First-principles data

Calculations on a Zn atom (bonded to 4 O; 3.92 Å from the defect) at an O vacancy (charge +2; the missing O was bonded to 1 In and 3 Zn; nearest metals Zn at 2.2 Å, In at 2.3 Å, Zn at 2.3 Å, Zn at 2.5 Å and Zn at 3.3 Å) in amorphous In-Zn mixed oxide with a molar In-to-Zn ratio of 1:5 with r²SCAN (remark: not checked against measurements; a learned potential made the glass; without the cell's charged background, about 0.2 eV higher per unit of positive charge; with the core hole its sign may differ) yield an initial-state chemical shift of the Zn 1s binding energy from its mean in the defect-free film of 0.27 eV and a Zn 1s binding energy shift in the initial-state approximation, relative to the same atom without the defect of 0.12 eV.
Calculations on a Zn atom (bonded to 4 O; 2.63 Å from the defect) at an O vacancy with one H 4.1 Å away (charge -1; as H on metal; the missing O was bonded to 2 Ga and 1 Zn; the metals nearest to the vacant site are Zn at 1.3 Å, Ga at 1.4 Å, Ga at 2.5 Å, Ga at 3.3 Å and Ga at 3.7 Å) in amorphous Ga-Zn mixed oxide with a molar Ga-to-Zn ratio of 2:1 with r²SCAN (remark: not checked against measurements; a learned potential made the glass; metals trap two of the electrons; includes a lasting rearrangement of the glass; without the cell's charged background, about 0.2 eV higher per unit of positive charge; with the core hole its sign may differ) yield an initial-state chemical shift of the Zn 1s binding energy from its mean in the defect-free film of 0.04 eV and a Zn 1s binding energy shift in the initial-state approximation, relative to the same atom without the defect of 0.08 eV.
With r²SCAN, we obtain for a Zn atom (bonded to 3 O; to 4 O without the defect; 1.94 Å from the defect) at an O vacancy holding one H (charge -1; as H on metal; the missing O was bonded to 1 In, 1 Ga and 2 Zn; nearest metals Ga at 1.7 Å, Zn at 1.9 Å, Zn at 1.9 Å, In at 2.6 Å and Ga at 3.2 Å) in amorphous mixed oxide of indium, gallium and zinc in the atomic proportions 4:2:3 (remark: not checked against measurements; a learned potential made the glass; metals trap two of the electrons, and in HSE06 such forms are almost never as stable as charge +1; without the cell's charged background, about 0.2 eV higher per unit of positive charge; with the core hole its sign may differ) an initial-state chemical shift of the Zn 1s binding energy from its mean in the defect-free film of 0.82 eV and a Zn 1s binding energy shift in the initial-state approximation, relative to the same atom without the defect of 0.74 eV.
Calculations on a Zn atom (bonded to 4 O; 2.43 Å from the defect) at interstitial H (charge +1; as a hydroxyl; nearest metals Zn at 2.4 Å, In at 2.6 Å, In at 2.8 Å, In at 2.9 Å and In at 3.0 Å) in amorphous In-Zn oxide (In:Zn = 2:1) with r²SCAN (remark: not checked against measurements; a learned potential made the glass; the structure isn't a minimum in HSE06; without the cell's charged background, about 0.2 eV higher per unit of positive charge; with the core hole its sign may differ) yield an initial-state chemical shift of the Zn 1s binding energy from its mean in the defect-free film of 0.14 eV and a Zn 1s binding energy shift in the initial-state approximation, relative to the same atom without the defect of -0.03 eV.
With r²SCAN, we obtain for a Zn atom (bonded to 4 O; 3.23 Å from the defect) at interstitial H (charge +1; as a hydroxyl; nearest metals Ga at 2.4 Å, Zn at 2.6 Å, Zn at 2.9 Å, Ga at 3.2 Å and Zn at 3.2 Å) in amorphous Ga-Zn oxide (Ga:Zn = 1:1) (remark: not checked against measurements; a learned potential made the glass; includes a lasting rearrangement of the glass; without the cell's charged background, about 0.2 eV higher per unit of positive charge; with the core hole its sign may differ) an initial-state chemical shift of the Zn 1s binding energy from its mean in the defect-free film of 0.36 eV and a Zn 1s binding energy shift in the initial-state approximation, relative to the same atom without the defect of -0.09 eV.
With r²SCAN, we obtain for a Zn atom (bonded to 5 O; to 4 O without the defect; 2.41 Å from the defect) at an O vacancy holding two H (charge +2; as one H on metal and a hydroxyl; the missing O was bonded to 4 Zn; nearest metals Zn at 1.8 Å, Zn at 1.9 Å, Zn at 2.1 Å, Zn at 2.4 Å and Zn at 3.4 Å) in amorphous Ga-Zn oxide (Ga:Zn = 1:2) (remark: not checked against measurements; a learned potential made the glass; without the cell's charged background, about 0.2 eV higher per unit of positive charge; with the core hole its sign may differ) an initial-state chemical shift of the Zn 1s binding energy from its mean in the defect-free film of 0.08 eV and a Zn 1s binding energy shift in the initial-state approximation, relative to the same atom without the defect of 0.24 eV.
With r²SCAN, we obtain for a Zn atom (bonded to 4 O; 3.65 Å from the defect) at an O vacancy with one H 2.4 Å away (charge -1; as H on metal; the missing O was bonded to 1 In, 1 Ga and 2 Zn; the metals nearest to the vacant site are Zn at 1.5 Å, Zn at 1.6 Å, In at 2.0 Å, Ga at 3.0 Å and Ga at 3.6 Å) in amorphous mixed oxide of indium, gallium and zinc in the atomic proportions 1:1:2 (remark: not checked against measurements; a learned potential made the glass; it may ionize in a larger cell; metals trap two of the electrons, and in HSE06 such forms are almost never as stable as charge +1; includes a lasting rearrangement of the glass; without the cell's charged background, about 0.2 eV higher per unit of positive charge; with the core hole its sign may differ) an initial-state chemical shift of the Zn 1s binding energy from its mean in the defect-free film of -0.41 eV and a Zn 1s binding energy shift in the initial-state approximation, relative to the same atom without the defect of 0.07 eV.
Calculations on a Zn atom (bonded to 4 O; 3.61 Å from the defect) at interstitial H (charge -1; as H on metal; nearest metals Zn at 1.7 Å, In at 1.9 Å, Zn at 2.2 Å, Zn at 3.3 Å and In at 3.5 Å) in amorphous mixed oxide of indium, gallium and zinc in the atomic proportions 5:1:6 with r²SCAN (remark: not checked against measurements; a learned potential made the glass; usually not the lowest form at this charge; without the cell's charged background, about 0.2 eV higher per unit of positive charge; with the core hole its sign may differ) yield an initial-state chemical shift of the Zn 1s binding energy from its mean in the defect-free film of -0.26 eV and a Zn 1s binding energy shift in the initial-state approximation, relative to the same atom without the defect of -0.39 eV.
Calculations on a Zn atom (neighbours O at 1.97 and 2.02 Å; H at 1.67 Å; nearest metal Ga at 2.70 Å; 1.67 Å from the defect) at an O vacancy with one H 2.5 Å away (charge -1; as H on metal; the missing O was bonded to 1 Ga and 3 Zn; the metals nearest to the vacant site are Ga at 1.6 Å, Zn at 1.6 Å, Zn at 1.7 Å, Zn at 2.5 Å and Ga at 3.2 Å) in amorphous Ga-Zn oxide (Ga:Zn = 1:5) with r²SCAN (remark: not checked against measurements; a learned potential made the glass; metals trap two of the electrons, and in HSE06 such forms are almost never as stable as charge +1; without the cell's charged background, about 0.2 eV higher per unit of positive charge; with the core hole its sign may differ) yield an initial-state chemical shift of the Zn 1s binding energy from its mean in the defect-free film of 1.07 eV and a Zn 1s binding energy shift in the initial-state approximation, relative to the same atom without the defect of 1.30 eV.
Calculations on a Zn atom (bonded to 4 O; 3.86 Å from the defect) at an O vacancy holding one H (charge +1; as H on metal; the missing O was bonded to 2 Ga and 2 Zn; nearest metals Zn at 1.7 Å, Ga at 1.9 Å, Ga at 2.3 Å, Zn at 2.4 Å and Ga at 3.4 Å) in amorphous mixed oxide of indium, gallium and zinc in the atomic proportions 1:3:2 with r²SCAN (remark: not checked against measurements; a learned potential made the glass; without the cell's charged background, about 0.2 eV higher per unit of positive charge; with the core hole its sign may differ) yield an initial-state chemical shift of the Zn 1s binding energy from its mean in the defect-free film of 0.11 eV and a Zn 1s binding energy shift in the initial-state approximation, relative to the same atom without the defect of 0.29 eV.
Calculations on a Zn atom (bonded to 4 O; 3.81 Å from the defect) at an O vacancy (charge 0; the missing O was bonded to 1 In and 3 Zn; nearest metals Zn at 1.6 Å, In at 1.6 Å, Zn at 2.2 Å, Zn at 2.8 Å and In at 3.3 Å) in amorphous In-Zn mixed oxide with a molar In-to-Zn ratio of 1:2 with r²SCAN (remark: not checked against measurements; a learned potential made the glass; it may ionize in a larger cell; with the core hole its sign may differ) yield an initial-state chemical shift of the Zn 1s binding energy from its mean in the defect-free film of -0.24 eV and a Zn 1s binding energy shift in the initial-state approximation, relative to the same atom without the defect of 0.03 eV.
Calculations on a Zn atom (bonded to 4 O; 1.74 Å from the defect) at an O vacancy with two H 3.6 and 3.9 Å away (charge +2; as one H on metal and a hydroxyl; the missing O was bonded to 1 In and 3 Zn; the metals nearest to the vacant site are Zn at 1.7 Å, Zn at 2.2 Å, Zn at 2.2 Å, In at 2.5 Å and Zn at 3.0 Å) in amorphous mixed oxide of indium, gallium and zinc in the atomic proportions 2:1:3 with r²SCAN (remark: not checked against measurements; a learned potential made the glass; without the cell's charged background, about 0.2 eV higher per unit of positive charge; with the core hole its sign may differ) yield an initial-state chemical shift of the Zn 1s binding energy from its mean in the defect-free film of 0.49 eV and a Zn 1s binding energy shift in the initial-state approximation, relative to the same atom without the defect of 0.52 eV.
Calculations on a Zn atom (bonded to 4 O; 3.82 Å from the defect) at an O vacancy holding two H (charge +2; as one H on metal and a hydroxyl; the missing O was bonded to 3 In and 1 Ga; nearest metals Ga at 1.8 Å, In at 2.2 Å, In at 2.5 Å, In at 2.8 Å and In at 3.6 Å) in amorphous In-Ga-Zn oxide (In:Ga:Zn = 10:1:1) with r²SCAN (remark: not checked against measurements; a learned potential made the glass; includes a lasting rearrangement of the glass; without the cell's charged background, about 0.2 eV higher per unit of positive charge; with the core hole its sign may differ) yield an initial-state chemical shift of the Zn 1s binding energy from its mean in the defect-free film of 0.22 eV and a Zn 1s binding energy shift in the initial-state approximation, relative to the same atom without the defect of -0.12 eV.
Calculations on a Zn atom (bonded to 4 O; 3.99 Å from the defect) at interstitial H (charge -1; as a hydroxyl; nearest metals Ga at 2.3 Å, Zn at 2.6 Å, In at 2.7 Å, Ga at 2.8 Å and In at 2.8 Å) in amorphous mixed oxide of indium, gallium and zinc in the atomic proportions 3:1:2 with r²SCAN (remark: not checked against measurements; a learned potential made the glass; it may ionize in a larger cell; metals trap two of the electrons, and in HSE06 such forms are almost never as stable as charge +1; without the cell's charged background, about 0.2 eV higher per unit of positive charge; with the core hole its sign may differ) yield an initial-state chemical shift of the Zn 1s binding energy from its mean in the defect-free film of -0.07 eV and a Zn 1s binding energy shift in the initial-state approximation, relative to the same atom without the defect of -0.07 eV.
With r²SCAN, we obtain for a Zn atom (neighbours O at 1.93, 2.03 and 2.32 Å; H at 1.62 Å; nearest metal Zn at 2.79 Å; 1.62 Å from the defect) at interstitial H (charge -1; as H on metal; nearest metals Zn at 1.6 Å, Zn at 1.8 Å, Ga at 2.5 Å, Zn at 3.1 Å and Zn at 3.3 Å) in amorphous mixed oxide of indium, gallium and zinc in the atomic proportions 1:3:6 (remark: not checked against measurements; a learned potential made the glass; usually not the lowest form at this charge; without the cell's charged background, about 0.2 eV higher per unit of positive charge; with the core hole its sign may differ) an initial-state chemical shift of the Zn 1s binding energy from its mean in the defect-free film of 0.57 eV and a Zn 1s binding energy shift in the initial-state approximation, relative to the same atom without the defect of 0.30 eV.
Calculations on a Zn atom (bonded to 3 O; to 4 O without the defect; 3.50 Å from the defect) at an O vacancy with one H 2.1 Å away (charge -1; as H on metal; the missing O was bonded to 2 In and 1 Ga; the metals nearest to the vacant site are Ga at 1.5 Å, In at 1.7 Å, In at 2.3 Å, Ga at 3.8 Å and In at 3.9 Å) in amorphous mixed oxide of indium, gallium and zinc in the atomic proportions 2:1:1 with r²SCAN (remark: not checked against measurements; a learned potential made the glass; metals trap two of the electrons, and in HSE06 such forms are almost never as stable as charge +1; without the cell's charged background, about 0.2 eV higher per unit of positive charge; with the core hole its sign may differ) yield an initial-state chemical shift of the Zn 1s binding energy from its mean in the defect-free film of 0.43 eV and a Zn 1s binding energy shift in the initial-state approximation, relative to the same atom without the defect of 0.30 eV.
Calculations on a Zn atom (neighbours O at 1.91, 1.99 and 2.07 Å; H at 1.62 Å; nearest metal Zn at 2.74 Å; 1.62 Å from the defect) at interstitial H (charge -1; as H on metal; nearest metals Zn at 1.6 Å, Zn at 1.7 Å, Zn at 2.0 Å, Zn at 2.6 Å and Zn at 3.4 Å) in amorphous In-Zn mixed oxide with a molar In-to-Zn ratio of 1:3 with r²SCAN (remark: not checked against measurements; a learned potential made the glass; usually not the lowest form at this charge; without the cell's charged background, about 0.2 eV higher per unit of positive charge; with the core hole its sign may differ) yield an initial-state chemical shift of the Zn 1s binding energy from its mean in the defect-free film of 0.21 eV and a Zn 1s binding energy shift in the initial-state approximation, relative to the same atom without the defect of 0.18 eV.
With r²SCAN, we obtain for a Zn atom (bonded to 4 O; 3.44 Å from the defect) at interstitial H (charge +1; as a hydroxyl; nearest metals Zn at 2.5 Å, In at 2.6 Å, In at 2.6 Å, In at 3.0 Å and Zn at 3.2 Å) in amorphous In-Zn mixed oxide with a molar In-to-Zn ratio of 5:1 (remark: not checked against measurements; a learned potential made the glass; without the cell's charged background, about 0.2 eV higher per unit of positive charge; with the core hole its sign may differ) an initial-state chemical shift of the Zn 1s binding energy from its mean in the defect-free film of 0.07 eV and a Zn 1s binding energy shift in the initial-state approximation, relative to the same atom without the defect of 0.06 eV.
With r²SCAN, we obtain for a Zn atom (bonded to 6 O; to 5 O without the defect; 3.63 Å from the defect) at an O vacancy with one H 3.4 Å away (charge -1; as H on metal; the missing O was bonded to 3 In and 1 Zn; the metals nearest to the vacant site are Zn at 1.6 Å, In at 1.9 Å, In at 1.9 Å, In at 2.8 Å and In at 3.4 Å) in amorphous In-Zn mixed oxide with a molar In-to-Zn ratio of 1:1 (remark: not checked against measurements; a learned potential made the glass; it may ionize in a larger cell; metals trap two of the electrons, and in HSE06 such forms are almost never as stable as charge +1; without the cell's charged background, about 0.2 eV higher per unit of positive charge; with the core hole its sign may differ) an initial-state chemical shift of the Zn 1s binding energy from its mean in the defect-free film of -0.33 eV and a Zn 1s binding energy shift in the initial-state approximation, relative to the same atom without the defect of 0.04 eV.
With r²SCAN, we obtain for a Zn atom (neighbours O at 1.93, 1.94, 2.00 and 2.00 Å; nearest metal Ga at 3.00 Å) in amorphous In-Ga-Zn oxide (In:Ga:Zn = 1:4:1) (defect-free, quenched sample 4) (remark: not checked against measurements; a learned potential made the glass) an initial-state chemical shift of the Zn 1s binding energy from its mean in the defect-free film of -0.32 eV.
With r²SCAN, we obtain for a Zn atom (bonded to 4 O; 3.00 Å from the defect) at an O vacancy holding one H (charge -1; as H on metal; the missing O was bonded to 1 In and 2 Ga; nearest metals Ga at 1.7 Å, In at 1.8 Å, Ga at 2.1 Å, Ga at 3.0 Å and Ga at 3.5 Å) in amorphous mixed oxide of indium, gallium and zinc in the atomic proportions 2:3:1 (remark: not checked against measurements; a learned potential made the glass; the structure isn't a minimum in HSE06; metals trap two of the electrons, and in HSE06 such forms are almost never as stable as charge +1; includes a lasting rearrangement of the glass; without the cell's charged background, about 0.2 eV higher per unit of positive charge; with the core hole its sign may differ) an initial-state chemical shift of the Zn 1s binding energy from its mean in the defect-free film of -0.14 eV and a Zn 1s binding energy shift in the initial-state approximation, relative to the same atom without the defect of -0.07 eV.
With r²SCAN, we obtain for a Zn atom (bonded to 3 O and 1 H; to 4 O without the defect; 1.81 Å from the defect) at an O vacancy holding one H (charge -1; as H on metal; the missing O was bonded to 2 In, 1 Ga and 1 Zn; nearest metals Zn at 1.8 Å, Ga at 2.0 Å, In at 2.2 Å, In at 2.6 Å and In at 3.3 Å) in amorphous In-Ga-Zn oxide (In:Ga:Zn = 3:2:1) (remark: not checked against measurements; a learned potential made the glass; it may ionize in a larger cell; metals trap two of the electrons, and in HSE06 such forms are almost never as stable as charge +1; includes a lasting rearrangement of the glass; without the cell's charged background, about 0.2 eV higher per unit of positive charge; with the core hole its sign may differ) an initial-state chemical shift of the Zn 1s binding energy from its mean in the defect-free film of 1.18 eV and a Zn 1s binding energy shift in the initial-state approximation, relative to the same atom without the defect of 1.04 eV.
Calculations on a Zn atom (neighbours O at 2.01, 2.03, 2.05, 2.08, 2.39 and 2.40 Å; nearest metal In at 3.11 Å; 3.78 Å from the defect) at an O vacancy (charge +2; the missing O was bonded to 2 In and 2 Zn; nearest metals Zn at 1.8 Å, Zn at 2.0 Å, In at 2.4 Å, In at 2.4 Å and Ga at 3.1 Å) in amorphous mixed oxide of indium, gallium and zinc in the atomic proportions 5:1:3 with r²SCAN (remark: not checked against measurements; a learned potential made the glass; includes a lasting rearrangement of the glass; without the cell's charged background, about 0.2 eV higher per unit of positive charge; with the core hole its sign may differ) yield an initial-state chemical shift of the Zn 1s binding energy from its mean in the defect-free film of -0.19 eV and a Zn 1s binding energy shift in the initial-state approximation, relative to the same atom without the defect of -0.53 eV.